With r²SCAN+rVV10, we obtain for the (210) surface of BaIn2BiSb (P2/m) an ionization potential of 3.88 eV.
Calculations on the Cs$_{5}$AuSn$_{4}$ (100) surface (I-4, No. 82) with r²SCAN yield an ionization potential of 2.19 eV.
Calculations on a (11-1)-oriented surface of Li$_{3}$MoO$_{4}$(OH) (P-1, No. 2) with r²SCAN yield an ionization potential of 6.87 eV.
Calculations on the BaCu$_{2}$S$_{2}$ (001) surface (I4$_{1}$/amd, No. 141) with r²SCAN yield an ionization potential of 4.16 eV.
Calculations on the (0001) surface of GeSb2Po2Se2 (R-3m) with r²SCAN+D4 yield an ionization potential of 4.57 eV.
With r²SCAN, we obtain for the AgThNTe (102) surface (P4/nmm, No. 129) an ionization potential of 4.06 eV.
With r²SCAN, we obtain for the BaIn$_{2}$Pb$_{2}$Sb$_{2}$ (01-12) surface (R-3m, No. 166) an ionization potential of 3.44 eV.
Calculations on the (10-10) surface of Ba2MgIrO6 (P63mc) with r²SCAN yield an ionization potential of 3.95 eV.
Calculations on the (010) surface of Fr3KPt2BiSb3 (Pmn21) with r²SCAN+rVV10 yield an ionization potential of 2.35 eV.
Experiment gives CuSbSe2 (Pnma) an ionisation energy of 4.88 eV (hydrazine solution-processed film). With r²SCAN, we obtain for the copper antimony diselenide (010) surface (Cmc2$_{1}$, No. 36) an ionization potential of 4.29 eV.
Calculations on the rubidium fluoride (010) surface (Cmcm, No. 63) with r²SCAN yield an ionization potential of 5.66 eV.
With r²SCAN, we obtain for the ordered Mg$_{0.5}$Zn$_{0.5}$Se (110) surface (I-42d, No. 122) an ionization potential of 6.25 eV.
Calculations on the AgSbTe (100) surface (P2/c, No. 13) with r²SCAN+rVV10 yield an ionization potential of 4.56 eV.
With r²SCAN, we obtain for the Cs$_{3}$CaInSn$_{3}$ (001) surface (Pnma, No. 62) an ionization potential of 2.37 eV.
Calculations on the ordered Rb$_{0.5}$Li$_{0.5}$NO$_{3}$ (100) surface (P-42$_{1}$m, No. 113) with r²SCAN yield an ionization potential of 6.37 eV.
Calculations on the SnHgK2Te4(1 0 0) surface (I-42m) with r²SCAN+rVV10 yield an ionization potential of 5.51 eV.
Calculations on the (001) surface of NbO(PO4) (C2/m) with r²SCAN yield an ionization potential of 9.11 eV.
With r²SCAN+U+rVV10, we obtain for the FeMoCl$_{6}$ (10-10) surface (P-31m, No. 162) an ionization potential of 7.48 eV.
With r²SCAN, we obtain for the lithium metathiogermanate (100) surface (Cmc2$_{1}$, No. 36) an ionization potential of 6.21 eV.
With r²SCAN, we obtain for the Ge$_{2}$ClF$_{3}$ (100) surface (P2$_{1}$3, No. 198) an ionization potential of 6.87 eV.
Calculations on the o-phosphoric anhydride (010) surface with r²SCAN+rVV10 yield an ionization potential of 10.11 eV.
Calculations on the Sr$_{2}$ScO$_{3}$Cl (001) surface (P4/nmm, No. 129) with r²SCAN+rVV10 yield an ionization potential of 6.18 eV.
With r²SCAN, we obtain for the Ge$_{2}$TeO$_{6}$ (10-11) surface (P-31m, No. 162) an ionization potential of 6.32 eV.
Calculations on the zirconium(IV) fluoride (001) surface (Cmme, No. 67) with r²SCAN+rVV10 yield an ionization potential of 10.93 eV.